Simulation summary

β-NaFeO2-type magnesium silicon nitride, -3% biaxial strain in the (100) plane; DFT-PBE; m_h* (harmonic average over directions): 1.325 m0
AlB2-type Ga2Ba; DFT-PBEsol; B_0: 41 GPa
GaIn3P4 in I-42m; DFT-r2SCAN; crystallographic density D_x: 5.572 g/cc; average nearest-neighbor distance ⟨d_NN⟩: 2.526 Å; cell parameter a: 6.845 Å; c-axis lattice parameter: 6.845 Å; average distance from the P site to its 2 nearest neighbors: 2.585 Å
TaWTe4, sheet; DFT-PBE; electronic DOS in a window of about ±0.2 eV centered on the Fermi energy: 0.657 states/eV per atom